Computed values

| compound | symmetry | system | method | remark | mean electron effective mass [electron masses] |
|---|---|---|---|---|---|
| Ge6S3Se2Te | Cm, #8 | biaxial ε_∥ = +2.4%, (001) plane | DFT (PBEsol) | doubtful: the gap is so narrow that the bands may be inverted | 0.13 |
| CF2OS | P21/c | -2.25% biaxial strain in the (010) plane | r²SCAN+D3(BJ) | - | 3.26 |
| Be2Zn5S7 | R3m, #160 | biaxial ε_∥ = +2%, (0001) plane | hybrid DFT (HSE06) | - | 0.25 |
| CsCdCoH6 | P312, #149 | under 3 GPa pressure | DFT (r2SCAN) | - | 1.07 |
| LiAgGa2Se4 | I-4 | - | DFT (PBEsol) | - | 0.14 |
| C8H2Cl4O4 | C2/m | at 3 GPa | DFT (LDA) | doubtful | 1.96 |
| NaLiB2C2 | P-6m2, #187 | - | MS2 | doubtful | 1.17 |
| C14H12N2O4 | P-1, #2 | under 6 GPa pressure | GLLB-SC | doubtful | 3.72 |
| NaBrF6 | R-3m, #166 | - | DFT (PBEsol) | doubtful | 2.74 |
| RuBi4Cl2 | I4/m, #87 | - | rev-vdW-DF2 | - | 0.83 |
| MgSbTe2Br | C2/m | - | GLLB-SC | - | 0.29 |
| C4H15B11Br6Pb | P-1 | - | HSE06+D3 | - | 0.95 |
| TiWO5 | C2/c, #15 | - | DFT (PBEsol) | - | 0.66 |
| C6Br4O6Ru2 | C2/m, #12 | under +2.4% shear between [100] and [010] | GAM | doubtful | 3.87 |
| Tl3SeO4F | I4/mcm, #140 | - | DFT (LDA) | doubtful | 0.52 |
| SrTiV2O8 | C2/m, #12 | - | DFT (LDA) | - | 1.06 |
| YGaN2 | P3m1, #156 | - | AM05 | - | 0.21 |
| Pb2CdS2Se | C2/m, #12 | - | AM05 | - | 0.18 |
| alpha-carbon tetrafluoride | C2/c, #15 | - | rev-vdW-DF2 | - | 0.68 |
| Cs2PtI6 (cesium platinum iodide) | Fm-3m, #225 | - | mBJ | - | 0.54 |
| GeS2 | P21/c | - | DFT (LDA) | - | 2.18 |
| Na3PO4 | I-42m | on the lattice of Ag3PO4 | AM05 | - | 0.50 |
| CdMgSeTe | Pmn21 | on the lattice of HgMgSeTe | DFT (PBEsol) | - | 0.12 |
| BeCdHgSe3 | P3m1, #156 | biaxial ε_∥ = -1%, (0001) plane | DFT (r2SCAN) | - | 0.09 |